formula & case & theory & remark & result \\
\hline
(Mg, Hf)-codoped w-Al$_{0.75}$Sc$_{0.25}$N with Mg on 4.17% and Hf on 4.17% of cation sites & zero stress, one Al$_{32}$Sc$_{12}$Hf$_2$Mg$_2$N$_{48}$ special quasirandom structure (SQS), single-domain & r²SCAN & not checked against measurements & elastic stiffness C$_{11}$ 313 GPa; elastic stiffness C$_{12}$ 143 GPa; elastic stiffness C$_{13}$ 128 GPa; elastic stiffness C$_{33}$ 228 GPa; elastic stiffness C$_{44}$ 101 GPa \\
Ge-doped polar orthorhombic Hf$_{0.5}$Zr$_{0.5}$O$_2$ (Pca2₁) with Ge on 6.25% of cation sites & coherently strained (001) film, -1% biaxial, disorder represented by one Hf$_{15}$Zr$_{15}$Ge$_2$O$_{64}$ quasirandom cell, single ferroelectric domain, 1-axis long, 3-axis parallel to the fluorite-referenced polarization & r2SCAN+rVV10 & not checked against measurements & elastic stiffness C$_{11}$ 370 GPa; elastic stiffness C$_{22}$ 397 GPa; elastic stiffness C$_{33}$ 407 GPa; elastic stiffness C$_{23}$ 141 GPa; elastic stiffness C$_{13}$ 111 GPa; elastic stiffness C$_{12}$ 152 GPa \\
wurtzite-type Al$_{0.67}$Sc$_{0.33}$N doped with hafnium on 4.17% of the cation sites and carbon on 4.17% of the anion sites & zero stress, one Al$_{30}$Sc$_{16}$Hf$_2$C$_2$N$_{46}$ special quasirandom structure (SQS), single-domain & PBEsol & not checked against measurements & elastic stiffness C$_{11}$ 290 GPa; elastic stiffness C$_{12}$ 155 GPa; elastic stiffness C$_{13}$ 132 GPa; elastic stiffness C$_{33}$ 168 GPa; elastic stiffness C$_{44}$ 103 GPa \\
In-doped wurtzite AlN with In on 4.17% of cation sites & zero stress, one Al$_{46}$In$_2$N$_{48}$ special quasirandom structure (SQS), single-domain & r2SCAN+rVV10 & not checked against measurements & elastic stiffness C$_{11}$ 397 GPa; elastic stiffness C$_{12}$ 139 GPa; elastic stiffness C$_{13}$ 107 GPa; elastic stiffness C$_{33}$ 379 GPa; elastic stiffness C$_{44}$ 118 GPa \\
w-AlN with 12.5% of the cation sites occupied by Mg and 12.5% by Hf (dopants in fully substituted c-axis columns) & Al$_{36}$Mg$_6$Hf$_6$N$_{48}$ supercell, cell relaxed to zero stress, no domain walls & PBEsol & not checked against measurements & elastic stiffness C$_{11}$ 316 GPa; elastic stiffness C$_{12}$ 141 GPa; elastic stiffness C$_{13}$ 115 GPa; elastic stiffness C$_{33}$ 263 GPa; elastic stiffness C$_{44}$ 101 GPa \\
polar Pca2₁ phase of ZrO$_2$ with 3.12 cat.% Cd and compensating vacancies on 1.56% of O sites & zero stress, single Zr$_{31}$CdO$_{63}$ SQS, single domain, axis 1 ∥ long axis, axis 3 ∥ P (fluorite reference) & HSE06 & not checked against measurements & elastic stiffness C$_{11}$ 340 GPa; elastic stiffness C$_{22}$ 386 GPa; elastic stiffness C$_{33}$ 387 GPa; elastic stiffness C$_{23}$ 129 GPa; elastic stiffness C$_{13}$ 103 GPa; elastic stiffness C$_{12}$ 133 GPa \\
polar orthorhombic (Pca21) Hf$_{0.5}$Zr$_{0.5}$O$_2$ with Y on 6.25% of the cation sites and Ta on 6.25% of the cation sites & coherently strained (001) film, 0% biaxial, disorder represented by one Hf$_{14}$Zr$_{14}$Y$_2$Ta$_2$O$_{64}$ quasirandom cell, single ferroelectric domain, 1-axis long, 3-axis parallel to the fluorite-referenced polarization & LDA & not checked against measurements & elastic stiffness C$_{11}$ 406 GPa; elastic stiffness C$_{22}$ 401 GPa; elastic stiffness C$_{33}$ 381 GPa; elastic stiffness C$_{23}$ 136 GPa; elastic stiffness C$_{13}$ 131 GPa; elastic stiffness C$_{12}$ 167 GPa \\
(Mg, W)-codoped w-AlN with Mg on 12.5% and W on 4.17% of cation sites & zero stress, one Al$_{40}$Mg$_6$W$_2$N$_{48}$ special quasirandom structure (SQS), single-domain & r²SCAN & not checked against measurements & elastic stiffness C$_{11}$ 354 GPa; elastic stiffness C$_{12}$ 131 GPa; elastic stiffness C$_{13}$ 107 GPa; elastic stiffness C$_{33}$ 294 GPa; elastic stiffness C$_{44}$ 109 GPa \\